Calculated properties

Compound & System & Functional & Length of the Ge–Se bond to the leaving group [Å] & Magnitude of the unstable-mode frequency [cm-1] & d(Ge–F) of the forming bond [Å] & Entering group–reaction centre–leaving group angle [degrees] \\
\hline
the first transition state in the aqueous cleavage of the Ge-Se bond of GeH2(OH)-SeGeH3 (a cluster model of GeSe) by HF & 3 further explicit waters, etchant at 1 mol/L, associative path; at this point: Ge-F forms and 2 H transfers & B3LYP-D4/C-PCM & 2.561 & 546 & 2.040 & 178 \\